First-principles data

[r²SCAN+U+rVV10] Zn2MnSnO6 [P1]: total magnetic moment per atom = 0.00 μB/atom
[r2SCAN meta-GGA] Si4CN4 [P21], no spin: average volume per atom = 10.6 Å³/atom
[r²SCAN+rVV10] CdTe2 [Pa-3]: formation energy per atom = -0.31 eV per atom
[r²SCAN+rVV10] orthorhombic Sr2PdO3 [Immm]: shear modulus = 66 GPa, Young's modulus = 165 GPa
[DFT (PBEsol)] orthorhombic MnV2N3 [Amm2]: density ρ = 6.60 g/cm3, E_compound − E_competing phases = 64 meV atom⁻¹, N(EF) = 0.02 per eV per atom
[r²SCAN+rVV10] monoclinic Zn2AuSbO6 [P2/m]: formation energy per atom = -1.27 eV per atom
[r2SCAN meta-GGA] cubic InGe14Sb [F-43m]: total magnetic moment per atom = 0.00 μB/atom
[r2SCAN meta-GGA] Mo3N4 [Pbcn]: density ρ = 7.52 g/cm3, cohesive energy per atom = 5.70 eV per atom, N(EF) = 0.02 per eV per atom
[r2SCAN meta-GGA] monoclinic ZnNbN [Pm]: average volume per atom = 12.2 Å³/atom
[r²SCAN+DMFT at 600 K with a fixed double counting] trigonal VC7S2 [P3], double counting: fixed, bands: r2scan, kelvin: 600: magnetic-ion PDOS normalized to the total DOS at the poorer DMFT gap edge (0 when the gap is absent or determined by a wide band) = 0.00 %
[r²SCAN+U+rVV10] tetragonal CrSn2O6 [P-421m] (remark: the magnetic order is undecided): largest local moment = 1.99 Bohr magnetons
[HSE06 hybrid DFT] rutile-type cobalt difluoride: calculated minimum direct band gap = 5.05 eV, density ρ = 4.54 g/cm3 [expt.: density = 4.46 g/cm³ (tetragonal)]
[PBEsol+DMFT at 600 K with a fixed double counting, paramagnetic] orthorhombic Ni2Pt3 [Immm], double counting: fixed, bands: pbesol, kelvin: 600: DMFT bandgap Eg in the PM phase = 0.0 eV, DMFT mass enhancement 1/Z = 1.48, coefficient of the T-linear electronic heat capacity per formula unit in DMFT = 37.5 mJ/(mol K²), maximum persistent local magnetic moment along one axis in the paramagnetic state (DMFT) = 0.35 Bohr magnetons, largest unscreened (instantaneous) local moment along one axis within DMFT = 1.07 Bohr magnetons
[r2SCAN meta-GGA] rhombohedral Ti2MoCrB8 [R3m]: shear modulus = 248 GPa, Young's modulus = 566 GPa
[r²SCAN+rVV10] rhombohedral BiScTe3 [R-3m]: average volume per atom = 32.8 Å³/atom
[r2SCAN meta-GGA] tetragonal Cr5Mn4FeH10 [P4/m]: density ρ = 6.43 g/cm3, E_compound − E_competing phases = 77 meV atom⁻¹, cohesive energy per atom = 2.90 eV per atom, N(EF) = 0.32 per eV per atom
[r²SCAN+U] orthorhombic vanadium dioxide [Pbcn]: formation energy per atom = -2.46 eV per atom [expt.: V2O4 (P21/c): formation enthalpy = -342 kcal/mol (298 K)]
[r2SCAN meta-GGA] cubic calcium disulfide [Pa-3]: average volume per atom = 24.3 Å³/atom
[r2SCAN meta-GGA] orthorhombic SrInRhO4 [Pmc21]: total magnetic moment per atom = 0.00 μB/atom
[r²SCAN+D4] rhombohedral Bi2Po2S [R-3m]: average volume per atom = 33.4 Å³/atom
[r²SCAN+rVV10] ZrSnW2N6 [R3], element: Sn: ¹¹⁹Sn ΔδIS (max − min over sites) = 0.00 mm/s, peak separation of the ¹¹⁹Sn quadrupole doublet = 0.56 mm/s
[r2SCAN meta-GGA] cubic BaCa3TiAs4 [P-43n], (210)-oriented surface (remark: perhaps lowered by a distortion): specific surface energy = 0.78 J/m^2
[r2SCAN meta-GGA] Ba2C [C2/m]: average volume per atom = 38.2 Å³/atom
[r2SCAN meta-GGA] tetragonal Nb3C3Sb [P4/mmm]: density ρ = 7.37 g/cm3, E_compound − E_competing phases = 32 meV atom⁻¹, cohesive energy per atom = 6.90 eV per atom, N(EF) = 0.35 per eV per atom